First-principles data

formula & space group & case & method & remark & result \\
\hline
4H-SiC & P63mc & interstitial Ru, net spin 0 μB at charge +2 and 1 μB at charge +1 & HISS & - & configuration coordinate displacement ΔQ for the +2/+1 transition 1.05 amu^½ Å; largest single-atom relaxation between charge states +2 and +1 0.10 Å \\
GaN & - & Mg-Be pair (Mg_Ga–Be_Ga), net spin 1 μB at charge -1 and 0 μB at charge -2 & HSE & the pair isn't bound at some charges & configuration coordinate displacement ΔQ for the -1/-2 transition 1.43 amu^½ Å; largest single-atom relaxation between charge states -1 and -2 0.12 Å \\
diamond (C) & - & As-vacancy complex (V_C–As_C), net spin 2 μB at charge +1 and 1 μB at charge 0 & DD-r²SCAN & - & configuration coordinate displacement ΔQ for the +1/0 transition 0.26 amu^½ Å; largest single-atom relaxation between charge states +1 and 0 0.03 Å \\
anatase TiO2 & I41/amd & Ti-site Cr, net spin 2 μB at charge +2 and 1 μB at charge +1 & HSE & the same atoms are lower as another defect; the spin is unsure & configuration coordinate displacement ΔQ for the +2/+1 transition 2.33 amu^½ Å; largest single-atom relaxation between charge states +2 and +1 0.21 Å \\
bixbyite In2O3 & - & H-C pair (H_i–C_O), net spin 1 μB at charge 0 and 0 μB at charge -1 & HSE & one charge is never the lowest (negative U) & configuration coordinate displacement ΔQ for the 0/-1 transition 3.05 amu^½ Å; largest single-atom relaxation between charge states 0 and -1 0.51 Å \\
InGaZnO4 & P2/m & W on In's site next to a vacancy of Ga, with its cations ordered, on the In site with 6 O neighbours at a mean 2.19 Å, net spin 0 μB at charge 0 and 1 μB at charge -1, in a metastable form at charge 0 & HSE & the same atoms are lower as another defect & configuration coordinate displacement ΔQ for the 0/-1 transition 4.89 amu^½ Å; largest single-atom relaxation between charge states 0 and -1 0.47 Å \\
AlN & - & vacancy-Zn pair (V_N–Zn_Al), net spin 0 μB at charge 0 and 1 μB at charge -1 & HSE & - & configuration coordinate displacement ΔQ for the 0/-1 transition 1.86 amu^½ Å; largest single-atom relaxation between charge states 0 and -1 0.15 Å \\
monoclinic ZrO2 & - & O-site C, on the O site with 3 Zr neighbours at a mean 2.09 Å, net spin 1 μB at charge +1 and 0 μB at charge 0, in a metastable form at charge 0 & HSE & one charge is never the lowest (negative U) & configuration coordinate displacement ΔQ for the +1/0 transition 1.93 amu^½ Å; largest single-atom relaxation between charge states +1 and 0 0.12 Å \\